GGA-PBEsol predicts that KIn2ClBr2 in I4/mmm (remark: without LO-TO splitting) has an ω_max(Γ) of 129 1/cm.
rVV10 gives rhombohedral As2SSe2 in R-3m ((0001)-plane biaxial strain: +3%, cell clamped out of plane) (remark: without LO-TO splitting) an ω_max(Γ) of 231 1/cm.
r2SCAN+rVV10 gives rhombohedral AsScSeTe2 in R-3m (remark: without LO-TO splitting) an ω_max(Γ) of 256 1/cm.
PET-OMAD-S (machine-learned potential) gives cubic lanthanum zirconium nitride (LaZr3N4) in Pm-3m (remark: without LO-TO splitting) an ω_max(Γ) of 544 1/cm.